With PBEsol on HSE06 geometries, we obtain for the (Mg_C–V_C) defect complex in diamond (C) (charge -1, spin 3/2, about C2h symmetry, nucleus: C with 4 C at 1.54 to 1.55 Å, 2.42 Å from the atom with the most spin, mean of 4 alike) (remark: the ground state is unsure; not a gapped ground state in this method) an isotropic HFCC for ¹³C of 7.22 MHz, an axial component b of the carbon-13 hyperfine tensor (A∥ = a + 2b) of 1.39 MHz and a site spin magnetisation (Voronoi-cell integration) of 0.030 electrons.
With PBEsol on HSE06 geometries, we obtain for Os_Si in 4H-SiC in P63mc, no. 186 (4H polytype, charge +1, spin 1/2, on the quasi-cubic site of Si, about Cs symmetry, nucleus: C with 4 Si at 1.87 to 1.89 Å, 4.38 Å from the atom with the most spin, mean of 2 alike) an isotropic HFCC for ¹³C of 1.87 MHz, an axial component b of the carbon-13 hyperfine tensor (A∥ = a + 2b) of 1.06 MHz and a site spin magnetisation (Voronoi-cell integration) of 0.009 electrons.
Calculations on C on O's site next to Sr on Hf's site in HfZrO4 in Pc (polar orthorhombic phase, Hf and Zr in alternate (001) planes, charge +1, spin 1/2, on the O site with 2 Hf and 2 Zr at a mean 2.19 Å, about C1 symmetry, nucleus: C with 2 O at 1.38 to 1.39 Å, 1 Zr at 2.28 Å and 2 Hf at 2.36 to 2.75 Å, part of the defect and with the most spin) with PBEsol on HSE06 geometries (remark: this charge is never the stable one) yield an isotropic HFCC for ¹³C of 52.4 MHz, an axial component b of the carbon-13 hyperfine tensor (A∥ = a + 2b) of 55.0 MHz and a site spin magnetisation (Voronoi-cell integration) of 0.506 electrons.
With DD-PBE0 on HSE06 geometries, we obtain for the (C_O–Mg_Zr) defect complex in m-ZrO2 (charge -1, spin 1/2, on the O site with 3 Zr at a mean 2.09 Å, about C1 symmetry, nucleus: C with 1 O at 1.40 Å, 3 Zr at 2.27 to 2.61 Å and 1 Mg at 2.50 Å, part of the defect and with the most spin) (remark: this charge is never the stable one) an isotropic HFCC for ¹³C of 36.9 MHz, an axial component b of the carbon-13 hyperfine tensor (A∥ = a + 2b) of 53.5 MHz and a site spin magnetisation (Voronoi-cell integration) of 0.592 electrons.
Calculations on the (C_O–La_Hf) defect complex in monoclinic HfO2 (charge 0, spin 1/2, on the O site with 4 Hf at a mean 2.20 Å, about C1 symmetry, nucleus: C with 1 O at 1.40 Å, 3 Hf at 2.13 to 2.49 Å and 1 La at 2.56 Å, part of the defect and with the most spin) with PBEsol on HSE06 geometries yield an isotropic HFCC for ¹³C of 29.4 MHz, an axial component b of the carbon-13 hyperfine tensor (A∥ = a + 2b) of 49.2 MHz and a site spin magnetisation (Voronoi-cell integration) of 0.537 electrons.